First-principles data

beta-SnS (Cmcm), start: HSE06 by GW (G0W0@HSE06) → theoretical bandgap energy 0.76 eV; vs measured: SnS (Pnma): band gap = 1.09 eV (300 K, indirect)
ZrV2O6F2 (No. 164) by hybrid DFT (HSE06) → theoretical bandgap energy 4.13 eV
LiLuPd2 (No. 123) by DFT (r2SCAN) → theoretical bandgap energy 0.00 eV
LiAuO2 (No. 12) by hybrid DFT (HSE06) → theoretical bandgap energy 2.97 eV
sodium hydroxide (No. 129) by hybrid DFT (HSE06) → theoretical bandgap energy 4.95 eV
NaGaSn (No. 187) by DFT (r2SCAN) → theoretical bandgap energy 0.00 eV
LaTi2O5F (No. 62) by hybrid DFT (HSE06) → theoretical bandgap energy 4.62 eV
NaCaYF6 (No. 143) by DFT (r2SCAN) → theoretical bandgap energy 8.60 eV